First-principles data

formula & system & theory & remark & result \\
\hline
hydroxylated wurtzite ZnO(0001), with 5.6 bridging OH per nm² & ordered monolayer of the silanetriol C18H40O3Si (O-H* + R-Si(OH)3 → O-Si(OH)2R* + H2O, R = octadecyl), 3.7 molecules per nm², 2 per cell & r2SCAN+rVV10 on rev-vdW-DF2 geometries & this kind of calculation missed its lab check; the polar slab has an unscreened field; such changes were mostly too negative; the silanes aren't cross-linked; protons moved, so the layer isn't quite the equation's product; includes a rearrangement of the surface & ΔΦ (vacuum level shift, no band bending) 2.25 eV \\
clean Ag(111) & ordered monolayer of the amine C12H27N (R-NH2 → RNH2*, R = dodecyl), coverage 5.56 molecules nm⁻², 2 per surface cell & r2SCAN+rVV10 on rev-vdW-DF2 geometries & this kind of calculation missed its lab check; such changes were mostly too negative; not every molecule is bonded to the surface & work function change upon coating -1.75 eV \\
bare Al(111) & ordered monolayer of the amine C18H39N (R-NH2 → RNH2*, R = octadecyl), 3.63 molecules per nm², 1 per cell & BEEF-vdW on rev-vdW-DF2 geometries & this kind of calculation missed its lab check; such changes were mostly too negative; a thicker slab binds a little more weakly & work function change upon coating -2.41 eV \\
clean Ir(111) & ordered monolayer of the carboxylic acid C3H6O2 (R-COOH → RCOO* + ½ H2, R = ethyl), coverage 5.24 molecules nm⁻², 1 per surface cell & rev-vdW-DF2 & this kind of calculation missed its lab check; such changes were mostly too negative & work function change upon coating -2.29 eV \\